Simulation summary

Sc2Rh5CuB2 (space group P4/mbm) / DFT-r2SCAN / electrons per atom (filled shells, Sc 3d): 1.7 / band centre from the Fermi level (filled shells, Sc 3d): -2.89 eV / electrons per atom (filled shells, Rh 4d): 8.3 / band centre from the Fermi level (filled shells, Rh 4d): -3.04 eV / electrons per atom (filled shells, Cu 3d): 9.7 / band centre from the Fermi level (filled shells, Cu 3d): -2.44 eV
ZnPd14Nb (space group P4/mmm) / DFT-r2SCAN / electrons per atom (filled shells, Nb 4d): 3.8 / band centre from the Fermi level (filled shells, Nb 4d): -3.43 eV / electrons per atom (filled shells, Pd 4d): 9.3 / band centre from the Fermi level (filled shells, Pd 4d): -2.69 eV / electrons per atom (filled shells, Zn 3d): 10 / band centre from the Fermi level (filled shells, Zn 3d): -7.03 eV
SrGaSn (space group P3m1) / DFT-r2SCAN / electrons per atom (filled shells, Ga 4s): 1.3 / band centre from the Fermi level (filled shells, Ga 4s): -6.67 eV / electrons per atom (filled shells, Ga 4p): 2.5 / band centre from the Fermi level (filled shells, Ga 4p): -2.73 eV / electrons per atom (filled shells, Sn 5s): 1.3 / band centre from the Fermi level (filled shells, Sn 5s): -7.81 eV
Ba5Sb2O10 (space group Cmc21) / DFT-r2SCAN / electrons per atom (filled shells, O 2p): 5.2 / band centre from the valence band top (filled shells, O 2p): -2.13 eV
PtAuGa2 (space group C2/m) / DFT-r2SCAN / electrons per atom (filled shells, Pt 5d): 9.0 / band centre from the Fermi level (filled shells, Pt 5d): -3.99 eV / electrons per atom (filled shells, Au 5d): 9.5 / band centre from the Fermi level (filled shells, Au 5d): -5.36 eV / electrons per atom (filled shells, Ga 4s): 1.3 / band centre from the Fermi level (filled shells, Ga 4s): -6.54 eV
C18H28N2Si2 (space group P-1) / r2SCAN+rVV10 / electrons per atom (filled shells, N 2p): 3.5 / band centre from the valence band top (filled shells, N 2p): -3.24 eV / electrons per atom (filled shells, H 1s): 0.6 / band centre from the valence band top (filled shells, H 1s): -4.93 eV / electrons per atom (filled shells, Si 3p): 1.5 / band centre from the valence band top (filled shells, Si 3p): -3.02 eV
Ac3YO6 (space group R-3) / DFT-r2SCAN / electrons per atom (filled shells, O 2p): 4.8 / band centre from the valence band top (filled shells, O 2p): -1.20 eV
C16H20N10O8Zn (space group P-1) / r2SCAN+rVV10 / electrons per atom (filled shells, Zn 3d): 10 / band centre from the valence band top (filled shells, Zn 3d): -3.59 eV / electrons per atom (filled shells, C 2p): 2.6 / band centre from the valence band top (filled shells, C 2p): -5.13 eV / electrons per atom (filled shells, O 2p): 4.9 / band centre from the valence band top (filled shells, O 2p): -3.20 eV
Ca2Pd4GeP3 (space group P-4m2) / DFT-r2SCAN / electrons per atom (filled shells, Pd 4d): 9.3 / band centre from the Fermi level (filled shells, Pd 4d): -3.78 eV / electrons per atom (filled shells, Ge 4s): 1.6 / band centre from the Fermi level (filled shells, Ge 4s): -8.43 eV / electrons per atom (filled shells, Ge 4p): 2.8 / band centre from the Fermi level (filled shells, Ge 4p): -3.63 eV
IrMnGe (space group P-62m) / DFT-r2SCAN / electrons per atom (filled shells, Mn 3d): 5.5 / band centre from the Fermi level (filled shells, Mn 3d): -3.40 eV / electrons per atom (filled shells, Ir 5d): 8.1 / band centre from the Fermi level (filled shells, Ir 5d): -3.64 eV / electrons per atom (filled shells, Ge 4s): 1.5 / band centre from the Fermi level (filled shells, Ge 4s): -9.87 eV
Bi2RhLa6 (space group P-62m) / r2SCAN+rVV10 / electrons per atom (filled shells, La 5d): 2.2 / band centre from the Fermi level (filled shells, La 5d): -1.60 eV / electrons per atom (filled shells, La 4f): 0.1 / band centre from the Fermi level (filled shells, La 4f): -1.41 eV / electrons per atom (filled shells, Rh 4d): 8.3 / band centre from the Fermi level (filled shells, Rh 4d): -2.54 eV
K3Ta3O12B2 (space group P-62m) / DFT-r2SCAN / electrons per atom (filled shells, K 3p): 6.0 / band centre from the valence band top (filled shells, K 3p): -11.40 eV / electrons per atom (filled shells, Ta 5d): 2.3 / band centre from the valence band top (filled shells, Ta 5d): -3.72 eV / electrons per atom (filled shells, B 2p): 1.1 / band centre from the valence band top (filled shells, B 2p): -4.47 eV
Ga6HfSc (space group P4/mmm) / DFT-r2SCAN / electrons per atom (filled shells, Sc 3d): 2.1 / band centre from the Fermi level (filled shells, Sc 3d): -2.49 eV / electrons per atom (filled shells, Hf 5d): 3.3 / band centre from the Fermi level (filled shells, Hf 5d): -3.09 eV / electrons per atom (filled shells, Ga 4s): 1.1 / band centre from the Fermi level (filled shells, Ga 4s): -6.70 eV
Ba2Pd4GeBi3 (space group P-4m2) / r2SCAN+rVV10 / electrons per atom (filled shells, Ba 5p): 6.0 / band centre from the Fermi level (filled shells, Ba 5p): -13.52 eV / electrons per atom (filled shells, Pd 4d): 9.4 / band centre from the Fermi level (filled shells, Pd 4d): -3.01 eV / electrons per atom (filled shells, Ge 4s): 1.7 / band centre from the Fermi level (filled shells, Ge 4s): -8.08 eV
Cu2Ba3 (space group P4/mbm) / DFT-r2SCAN / electrons per atom (filled shells, Ba 5p): 6.0 / band centre from the Fermi level (filled shells, Ba 5p): -14.48 eV / electrons per atom (filled shells, Cu 3d): 9.9 / band centre from the Fermi level (filled shells, Cu 3d): -2.83 eV
Ba20Al5Ru7O44 (space group Pm) / DFT-r2SCAN / electrons per atom (filled shells, Ba 5p): 5.9 / band centre from the Fermi level (filled shells, Ba 5p): -12.24 eV / electrons per atom (filled shells, Al 3p): 0.7 / band centre from the Fermi level (filled shells, Al 3p): -4.11 eV / electrons per atom (filled shells, Ru 4d): 5.7 / band centre from the Fermi level (filled shells, Ru 4d): -4.70 eV